Formula	Space group	System	Theory	Remark	Computed electronic band gap [eV]
MgZnSe$_{2}$	P4/mmm	-	BEEF-vdW	-	0.00
Mn2Fe4CoNi5	Pmm2	-	HSE	-	0.00
Hf2CN4	P-3m1	+3% biaxial strain in the (0001) plane	r2SCAN0	-	4.41
Pt$_{10}$PbGe	Pmmm	-	HSE	-	0.00
Ir$_{5}$Ni	Cmmm	-	HSE	-	0.00
NiPdGe$_{2}$O$_{8}$	Imm2	-	HSE	doubtful	1.22
Rh7Ni2	P-31m	-	PBEsol+DMFT	-	0.00
BaFeTeO6	P312	-	mBEEF	-	0.90